Calculated properties

Compound  Space group  Method  Remark  Energy of mixing from Zr6VSb2 and Hf6VSb2 in the P-62m structure [meV/atom]
Hf5ZrVSb2  Amm2, no. 38  DFT (LDA)  doubtful: it includes the strain energy of another functional's geometry  11.43